## Sn₃In₅Au₃Sb (space group Amm2, #38)
MACE-MPA-0 (machine-learned potential) results
volume: 27.1 Å³ per atom

## G-phase Al₁₆Co₇Zr₆, +1% strain applied along the [001] axis
PBEsol results
density of states within about 0.4 eV of the Fermi level: 0.691 states/eV per atom
energy relative to the unstrained cell: -1.074 meV/atom
uniaxial stress, positive in tension: 0.252 GPa